Simulation summary

At the r²SCAN on HSE06 geometries level, N incorporated on the O sublattice neighboring C incorporated on the O sublattice (NO–CO) in monoclinic zirconia (P2_1/c) (charge +2, spin 1/2, on the O site with 3 Zr at a mean 2.09 Å and the O site with 3 Zr at a mean 2.09 Å, about C1 symmetry, nucleus: O with 4 Zr at 2.12 to 2.37 Å, 3.53 Å from the atom with the most spin) shows an eQV_zz/h at the ¹⁷O nucleus of -0.68 MHz and a spin-up minus spin-down electron count in the atom's Voronoi cell of 0.011 electrons.